Calculated properties

| Formula | Symmetry | System | Theory | Remark | Result |
|---|---|---|---|---|---|
| TiN(111), with a full layer of O in the places of the next N, and H on one O in three | - | band of the Mo-O stretch of O bonded to Mo and three Ti (mixed with the symmetric Ti-O stretch of O bonded to Mo and three Ti; one mode per cell) at the reacting site after the step O-H* + MoO2Cl2 → O-MoO2Cl* + HCl, 0.9 nm² cell | rev-vdW-DF2 | such values missed their lab check in r2SCAN+rVV10; an idealized termination; the product may have lower forms | wave number (harmonic) 598 1/cm |
| clean GaAs(001)-c(4×4)β | - | reaction Sb(CH3)3(g) → Sb(CH3)2* + CH3* (dissociative adsorption) at the two atoms of one dimer (bare As and bare As), the dimer is the middle one of its block, 1.28 nm² cell | transition-state theory on rev-vdW-DF2//r²SCAN+rVV10 | r2SCAN+rVV10 missed its lab check on barriers; one fragment hasn't reached its own site | base-10 logarithm of the per-site rate (s⁻¹, per free site) of barrier crossing from the gas at 1 Torr and 400 °C -10.7; base-10 logarithm of the per-site rate (s⁻¹, per free site) of barrier crossing from the gas at 1 Torr and 550 °C -8.3; base-10 logarithm of the per-site rate (s⁻¹, per free site) of barrier crossing from the gas at 1 Torr and 700 °C -6.5; log10(k/s⁻¹) from the adsorbed state at 400 °C -1.8; log10(k/s⁻¹) from the adsorbed state at 550 °C 1.1; log10(k/s⁻¹) from the adsorbed state at 700 °C 3.1 |
| perovskite CaTiO3 with 2 Na for Ca and 2 Nb for Ti in 8 formula units | - | one quasi-random cell, stress-free, space group P1 | r²SCAN+rVV10 | not checked against measurements | VBM O fraction 0.95; normalised weight w_Ti at the conduction band edge 0.71; normalised weight w_Nb at the conduction band edge 0.23; normalised weight w_O at the conduction band edge 0.05 |
| fluorinated (-111) surface of monoclinic HfO2 with 18.3 F atoms per nm² | - | C atom (bonded to 2 H and 2 C; one of 2 alike) of intact adsorbed BuSH, surface coverage 0.76 nm⁻² | r²SCAN+rVV10 | the surface is metastable, as it has a lower form; a bond of the surface opens | length of the C–H bond 1.09 Å; smallest bond length d(C–C) 1.52 Å; longest C–C bond length 1.53 Å; height relative to the topmost heavy atom of the surface before adsorption 3.2 Å |
| Σ3 (112)[1-10] symmetric tilt grain-boundary diffusion of the substitutional S–vacancy pair, vacancy on Rh sites, in CsCl-type RhAl | - | - | RPBE | not checked against measurements | barrier height for diffusive migration along [1-10] 3.32 eV |
| gas-phase reaction Hf(N(CH3)2)3Cp + cyclo[NHSiH2NHSiH2] → Hf(NHSiH2NHSiH2(cyclo[CHCHCHCHCH]))(N(CH3)2)3 | - | second reactant: a molecular model of a silazane ring of two Si; surface modeled: silicon nitride | ωB97M-V//ωB97X-D3(BJ) | not checked against measurements; the new group bends back onto the metal, which a surface may not allow; a structure keeps a stray imaginary mode | 298 K reaction enthalpy -17.5 kJ/mol; Gibbs free energy of reaction at 100 °C and 1 bar 49.6 kJ/mol; Gibbs free energy of reaction at 200 °C and 1 bar 68.8 kJ/mol; Gibbs free energy of reaction at 300 °C and 1 bar 87.9 kJ/mol; Gibbs free energy of reaction at 400 °C and 1 bar 107.1 kJ/mol |
| amorphous In-Ga-O with In:Ga = 2:1 | - | In atom (bonded to 6 O; 3.30 Å from the defect) at interstitial H (charge -1; as a hydroxyl; nearest metals Ga at 2.5 Å, In at 2.5 Å, In at 2.9 Å, In at 2.9 Å and Ga at 2.9 Å) | r2SCAN meta-GGA | not checked against measurements; a learned potential made the glass; metals trap two of the electrons, and in HSE06 such forms are almost never as stable as charge +1; includes a lasting rearrangement of the glass; without the cell's charged background, about 0.2 eV higher per unit of positive charge; with the core hole its sign may differ | initial-state indium 1s core-electron binding energy minus its mean value in the film without defects 0.45 eV; initial-state In 1s core-level binding energy shift relative to the same atom in the defect-free structure 0.23 eV |
| in-plane Cu diffusion at the Rh(111)/TiN(111) coincidence interface (N-terminated TiN) | - | coincidence-site match of 16:13 surface cells, θ = 13.9°, TiN strain -0.4%, -0.4% | DFT (PBEsol) | the same calculation in r2SCAN missed its lab check; an idealized interface | Arrhenius activation energy for diffusion along [-101], including any point-defect formation term 2.62 eV; Arrhenius activation energy for diffusion along [1-21], including any point-defect formation term 2.62 eV; minimum activation energy over directions, referenced to bulk diffusion -1.16 eV; lowest grain-boundary diffusion activation energy relative to bulk, including the segregation energy -1.64 eV |
| amorphous Ga-Zn oxide (Ga:Zn = 1:1) | - | O atom (bonded to 1 Ga and 3 Zn; 3.23 Å from the defect) at an O vacancy holding one H (charge +1; as H on metal; the missing O was bonded to 1 Ga and 2 Zn; nearest metals Zn at 1.7 Å, Zn at 2.0 Å, Ga at 2.9 Å, Ga at 3.0 Å and Ga at 3.4 Å) | r2SCAN meta-GGA | not checked against measurements; a learned potential made the glass; without the cell's charged background, about 0.2 eV higher per unit of positive charge; with the core hole its sign may differ | initial-state oxygen 1s core-electron binding energy minus its mean value in the film without defects 0.56 eV; initial-state O 1s core-level binding energy shift relative to the same atom in the defect-free structure -0.04 eV |
| single Re adatom on a free monolayer of MoS2, with one top S in 16 missing | - | adsorbed without reacting with the surface | HSE06+D3(BJ)//r²SCAN+rVV10 | the same calculation in r2SCAN+rVV10 missed its lab check | energy required to remove the adatom from the surface to vacuum as a free atom 5.00 eV |
| reaction Ru(CH3C(O)CHC(CH2)O)(acac)* → Ru(acac)* + CH3C(O)CHC(CH2)O* on Al/Ru-terminated RuAl(110) | - | acac: acetylacetonate | RPBE//rev-vdW-DF2 | this method puts whole depositions too far uphill | Δ_rE for separately adsorbed species -0.41 eV |
| α-cristobalite SiO2(101) with 4.9 single silanols per nm² | - | reaction O-GaCl2* + H → O-GaCl* + HCl (ligand's removal by a hydrogen atom; following O-H* + GaCl3 → O-GaCl2* + HCl; the grafted Ga is bonded to one O and one OH of the surface), 1.63 nm² cell | ωB97M-V//r²SCAN+rVV10 | not checked against measurements | energy barrier measured from the adsorbed state 0.62 eV; relative energy of the transition state (zero = separated reactants) 0.64 eV; reverse activation energy from the adsorbed products 1.01 eV; overall energy barrier including desorption (largest rise from any state to a later one) 0.64 eV |
| dissociation of adsorbed Nb(CH3)3Cl2 into adsorbed Nb(CH3)3Cl and adsorbed Cl on the Si-terminated (10-12) surface of NbSi2 precovered with 7.8 Cl per nm² | - | periodic surface cell of 1.53 square nanometres | optB88-vdW//rev-vdW-DF2 | the same calculation in rev-vdW-DF2 missed its lab check on clean surfaces' barriers; the surface itself rearranges; an adsorbed state may be short-lived; the layer has a lower arrangement that the search missed; the layer rearranges into a higher form than its reference, and a lower one may exist | forward activation barrier from the adsorbed reactant 3.57 eV |
| cubic BAs | F-43m | P on B's site, charge +1, 1 unpaired electron | PBEsol (partly with r²SCAN force constants) + T-matrix | not checked against measurements; leaves out scattering by the defect's spin or reorientation; rough, as its electronic state depends on the k-points | lowest phonon resonance frequency (sharp or broad resonance) in the scattering phase shifts 2.9 THz |
| amorphous Ga-Zn-O with Ga:Zn = 1:2 | - | O atom (neighbours Ga at 1.87 Å (which has 4 O), Zn at 1.94 Å (4 O), Zn at 2.02 Å (4 O), Zn at 2.06 Å (4 O)), no defects, quench #6 | LAK ΔSCF on r²SCAN geometries | not checked against measurements; a learned potential made the glass | core-electron binding energy shift ΔCEBE of O 1s from the O mean in the defect-free film 0.47 eV |
| Fe on Ga's site with added H near the interface of Al2O3 on GaN(0001) | - | at a depth of 3.4 Å in GaN, measured from interface 1 between its Ga face (0001) and Al2O3 | r2SCAN meta-GGA | one site in one model; the passivant doesn't stay bonded at the defect; its depth differs with its charge; not checked against measurements | E_b,H (positive if bound) w.r.t. interstitial H 5.1 Å into GaN at E_F = E_V(GaN) 0.20 eV |
| amorphous In-Zn-O with In:Zn = 5:1 | - | In atom (bonded to 5 O at 2.02 to 2.22 Å), no defects, quench #7 | LAK on r²SCAN geometries | such values missed their lab check, which had only other elements; a learned potential made the glass | quadrupole coupling constant C_Q of ¹¹⁵In 250 MHz |
| gaseous OsMe4 | - | name: tetramethylosmium | G0W0@ωB97X-D3(BJ)//ωB97X-D3(BJ) | not checked against measurements | electron binding energy of occupied level 1, numbered downward from the highest with degenerate levels taken together 7.2 eV; electron binding energy of occupied level 2, numbered downward from the highest with degenerate levels taken together 10.8 eV; electron binding energy of occupied level 3, numbered downward from the highest with degenerate levels taken together 11.5 eV; electron binding energy of occupied level 4, numbered downward from the highest with degenerate levels taken together 13.5 eV; electron binding energy of occupied level 5, numbered downward from the highest with degenerate levels taken together 14.1 eV; electron binding energy of occupied level 6, numbered downward from the highest with degenerate levels taken together 21.7 eV |
| the aqueous cleavage of the Si-Si bond of SiH2-SiH2 in the ring SiH2(SiH2)5 (a cluster model of amorphous silicon) by F⁻ | - | 3 further explicit waters, etchant at 1 mol/L, associative path | LC-ωPBE-D3(BJ)/SMD//B3LYP-D4 | this method missed its lab check; no saddle was found, so a constrained structure stands in for it | relative Gibbs energy of TS2 (Si-Si cleavage, 25 °C, separated reactants = 0) 116.0 kJ/mol; ΔG(TS3, Si–O formation) vs. separated reactants at 25 °C 113.0 kJ/mol |
| amorphous GeS2 | - | reaction S-S + HBr → S-Br + H-S of one molecule with one S-S bond, at one 2.06 Å bond picked as typical, with the attacked S bonded to 1 S and 1 Ge, and the leaving S to 1 S and 1 Ge at an angle of 102° to the bond | r²SCAN+rVV10 | not checked against measurements; a learned potential made the glass | pre-reactive complex energy relative to the separated reactants (free molecule and empty glass) -0.50 eV |
| (01-12) facet of InF3 | - | reaction In(acnac)* + 2 F* → In vacancy + InF2(acnac)(g) (acnac = 4-iminopent-2-en-2-olate) at a top In atom (originally bonded to 6 F), in-plane supercell area: 1.17 nm2 | rev-vdW-DF2//r²SCAN+rVV10 | not checked against measurements | ΔE_des of the etch product 3.89 eV |
| wurtzite AlN with In on 8.33% of the cation sites and Y on 8.33% of the cation sites | - | stress-free, one quasi-random Al40In4Y4N48 cell | HSE06 on r²SCAN+rVV10 geometries | this method missed its lab check | calculated band-gap energy (counting any defect levels) 4.32 eV |
| β-Si3N4(0001) with 6.0 NH2 and 6.0 NH per nm² | - | band of the twist of NH2 bonded to Hf and Si (mixed with the rock of NH2 bonded to Hf and Si; the lower in wavenumber of 2 such; one mode per cell) at the reacting site before the step N-HfCl2(NH2)* + NH3 → N-HfCl(NH2)2* + HCl (earlier: HfCl4 binds at N-H and loses Cl as HCl, then NH3 replaces the grafted group's Cl with NH2, releasing HCl), 1.5 nm² cell | rev-vdW-DF2 | not checked against measurements | IR band intensity per simulation cell (electric field along the surface normal) 0.7 km/mol |
| the aqueous conversion of [Zr(C6H5O3)(OH)(H2O)4]²⁺ (pentagonal bipyramidal, singlet, ligand bound by 1 carbonyl O and 1 phenolic O) to [Zr(C6H5O3)(OH)(H2O)5]²⁺ (dodecahedral, singlet, ligand bound by 1 carbonyl O and 1 phenolic O) | - | balanced by liquid water; ligand, in any protonation state: maltolate | ωB97M-V/SMD//B3LYP-D4 with 12 explicit outer waters and a learned potential's vibrations | not checked against measurements; unsure by about 10 kJ/mol | ΔG° at 25 °C 13.0 kJ/mol |